DFT results

We ran PET-OMAD-S (machine-learned potential) on MoTa (R-3m) (under biaxial strain of +1.5% in the (0001) plane) and found that its strain energy is 5.574 meV atom⁻¹ and its average of the two in-plane principal stresses (tension taken as positive) is 3.736 GPa.
When CNZr2 (R-3m) (under biaxial strain of +1.5% in the (0001) plane) is calculated with PET-OMAD-S (machine-learned potential), the strain energy is 7.426 meV atom⁻¹ and the average of the two in-plane principal stresses (tension taken as positive) is 6.380 GPa.
When GaIn4P3Sb2 (R3m) (under biaxial strain of +0.75% in the (0001) plane) is calculated with GGA-PBEsol, the strain energy is 1.007 meV atom⁻¹ and the average of the two in-plane principal stresses (tension taken as positive) is 0.795 GPa.
We ran CHGNet 0.3.0+D3(BJ) (machine-learned potential) on HfO8Si2Sn (Pm) (under biaxial strain of +2% in the (001) plane) and found that its strain energy is 6.625 meV atom⁻¹ and its average of the two in-plane principal stresses (tension taken as positive) is 5.563 GPa.
When CoNi3Si8 (Cmmm) (+3% biaxial strain parallel to (001), zero out-of-plane strain) is calculated with GFN1-xTB (tight binding), the strain energy is 16.86 meV atom⁻¹ and the average of the two in-plane principal stresses (tension taken as positive) is 5.694 GPa.
When LaMn4Al8 (I4/mmm) (-2.25% biaxial strain in the (001) plane) is calculated with MACE-MPA-0 (machine-learned potential), the strain energy is 11.96 meV atom⁻¹ and the average of the two in-plane principal stresses (tension taken as positive) is -5.652 GPa.
When a sheet of WMoS4 (+1.5% biaxial strain in its plane) is calculated with Stillinger-Weber (force field), the strain energy is 5.510 meV atom⁻¹ and the mean normal membrane stress (tension positive) is 2.014 N/m.
When PtS2Se2Sn (P3m1) (+1.2% [1-100] uniaxial strain) is calculated with MACE-MPA-0+D3(BJ) (machine-learned potential), the strain energy is 1.087 meV atom⁻¹ and the axial stress under uniaxial loading (tensile positive) is 1.309 GPa.